At the MACE-MPA-0 (machine-learned potential) level, HfTiNi2Si4 [No. 6] shows an E_f of -0.42 eV atom⁻¹. According to GGA-PBE, GeSi5 [No. 38] has an E_f of 0.02 eV atom⁻¹. At the MS2 level, lead monoselenide [No. 139] (remark: doubtful: it includes the strain energy of another functional's geometry) shows an E_f of -0.51 eV atom⁻¹. In experiments on PbSe (Fm-3m), the formation enthalpy is -102.9 kJ/mol (298 K). According to rev-vdW-DF2, Mn2P2S3Se3 [No. 146] has an E_f of -0.34 eV atom⁻¹. At the GGA-PBE level, Dy2NiAl12 [P4/nbm] shows an E_f of -0.29 eV atom⁻¹. At the SevenNet-0 (machine-learned potential) level, Hf2TaTiSi4 [Pm] shows an E_f of -0.76 eV atom⁻¹. According to LDA, ZrIr4Hg [No. 216] has an E_f of -0.22 eV atom⁻¹. According to GGA-PBE, Pd4Co2Si3 [No. 38] (remark: doubtful: it includes the strain energy of another functional's geometry) has an E_f of -0.53 eV atom⁻¹. According to LDA, InGa3S4 [No. 156] has an E_f of -0.70 eV atom⁻¹. According to GGA-PBE, Li2Co3TaO8 [No. 166] (remark: doubtful: it includes the strain energy of another functional's geometry) has an E_f of -1.75 eV atom⁻¹. At the GGA-PBEsol level, TaV3N4 [No. 25] (remark: doubtful) shows an E_f of -1.35 eV atom⁻¹. According to r²SCAN, La2ScAlO6 [No. 148] (remark: doubtful: it includes the strain energy of another functional's geometry) has an E_f of -3.75 eV atom⁻¹. At the LDA level, PtPdSi [No. 6] (remark: doubtful: it includes the strain energy of another functional's geometry) shows an E_f of -0.73 eV atom⁻¹. At the PBE+U level, Li2AgCrF6 [P21/c] shows an E_f of -2.75 eV atom⁻¹. According to optB88-vdW, CaPd2Cd [No. 225] has an E_f of -0.62 eV atom⁻¹. At the SCAN level, HfNbV2Se8 [No. 10] (remark: doubtful: it includes the strain energy of another functional's geometry) shows an E_f of -0.82 eV atom⁻¹. According to PET-OMAD-S (machine-learned potential), MoAlN2 [P3m1] has an E_f of -0.79 eV atom⁻¹. According to r2SCAN+D3(BJ), In4Se3S [No. 187] has an E_f of -0.68 eV atom⁻¹. According to GGA-PBEsol, a sheet of CdCl2 has an E_f of -1.12 eV atom⁻¹. At the GGA-PBE level, ScAlP2 [No. 156] shows an E_f of -0.75 eV atom⁻¹. According to GGA-PBEsol, PbZn4Se5 [R3m] has an E_f of -0.56 eV atom⁻¹. According to GGA-PBEsol, carborundum [No. 8] has an E_f of 0.58 eV atom⁻¹. In experiments on SiC (cubic, beta, F-43m), the formation enthalpy is -65.3 kJ/mol (298.15 K). At the r²SCAN level, Fe2Pt2Pd3 [I4/mmm] (remark: doubtful: it includes the strain energy of another functional's geometry) shows an E_f of -0.14 eV atom⁻¹. According to GGA-PBEsol, Fe9CoPtPd [No. 6] has an E_f of 0.02 eV atom⁻¹. According to PW91, rhombohedral BiAlO3 (remark: doubtful: it includes the strain energy of another functional's geometry) has an E_f of -2.08 eV atom⁻¹. At the RPBE level, PtPdNi2Si4 [No. 6] shows an E_f of -0.50 eV atom⁻¹. According to LDA, CdVAsO6 [No. 2] has an E_f of -1.93 eV atom⁻¹. According to MACE-MPA-0 (machine-learned potential), LuInN2 [No. 123] has an E_f of -0.84 eV atom⁻¹. According to optB88-vdW, AuCuSn8 [No. 21] has an E_f of 0.07 eV atom⁻¹. According to r²SCAN, Sr2ZrGeO6 [No. 225] has an E_f of -3.06 eV atom⁻¹. At the GGA-PBE level, SrClI [No. 216] shows an E_f of -2.10 eV atom⁻¹. At the GGA-PBE level, Pb2TiTaO6 [P4/mmm] shows an E_f of -2.29 eV atom⁻¹.